Calculated properties

Within r2SCAN, PdAl3 intermetallic in P21/m is found to have a volume-specific absorption cross-section σ_abs/V of a small sphere in H₂O (400–700 nm) of 10 μm²/μm³ and a volume-specific absorption cross-section σ_abs/V of a small sphere in H₂O (700–1350 nm) of 3.1 μm²/μm³. Pd12Sn3Sb (palladium tin antimonide) in P4/mmm was studied in r2SCAN, where its volume-specific absorption cross-section σ_abs/V of a small sphere in H₂O (400–700 nm) equals 13 μm²/μm³ and its volume-specific absorption cross-section σ_abs/V of a small sphere in H₂O (700–1350 nm) equals 2.6 μm²/μm³. Ca5In2 intermetallic in Ibam was studied in r2SCAN, where its volume-specific absorption cross-section σ_abs/V of a small sphere in H₂O (400–700 nm) equals 27 μm²/μm³ and its volume-specific absorption cross-section σ_abs/V of a small sphere in H₂O (700–1350 nm) equals 5.3 μm²/μm³. Ba4Ag3Al intermetallic in Pmm2 was studied in r2SCAN, where its volume-specific absorption cross-section σ_abs/V of a small sphere in H₂O (400–700 nm) equals 36 μm²/μm³ and its volume-specific absorption cross-section σ_abs/V of a small sphere in H₂O (700–1350 nm) equals 7.9 μm²/μm³.